{"formula": "TmMnGe", "sg": "P-62m", "case": "(10-10) surface, ending in Ge over Tm", "xc": "r2SCAN", "electron work function [eV]": 3.87}
{"formula": "(110) Bi2Ir2O7 pyrochlore surface", "case": "outermost layer 2 O, subsurface BiIr", "xc": "r2SCAN", "electron work function [eV]": 4.68}